| compound | space group | case | method | remark | result |
|---|---|---|---|---|---|
| Li2NbBiO6 | R3 | -1% uniaxial strain along [0001] | PBE | - | harmonic mean of the directional hole effective masses 2.097 mₑ; strain energy 0.360 meV/atom; uniaxial stress (+ tensile, − compressive) -0.951 GPa |
| ordered PbSnSe₀.₅S₀.₅Te | Pm | (001)-plane biaxial strain: -0.5% | PBE | doubtful: the gap is so narrow that the bands may be inverted | harmonic mean of the directional hole effective masses 0.103 mₑ |
| HgPbSe₂ | P3m1 | - | LDA | - | harmonic mean of the directional hole effective masses 0.474 mₑ |
| AlO₆Pb₂Ta | Fm3̄m | - | PBEsol | - | harmonic mean of the directional hole effective masses 0.429 mₑ |
| ordered Hf₀.₅Zr₀.₅O₂ | Pc | (001)-plane biaxial strain: -0.8% | GLLB-SC | - | harmonic mean of the directional hole effective masses 2.490 mₑ |
| LuZn3PAs2 | P-6m2 | - | LDA | doubtful | harmonic mean of the directional hole effective masses 0.133 mₑ |
| ordered ZnS₀.₅Se₀.₅ | Cm | (100)-plane biaxial strain: +0.5% | PBEsol | - | harmonic mean of the directional hole effective masses 0.287 mₑ; strain energy 0.460 meV/atom; average in-plane stress (tensile positive) 0.712 GPa |
| MgZn4O5 | I-4m2 | at 2.5 GPa | r2SCAN | - | harmonic mean of the directional hole effective masses 0.784 mₑ |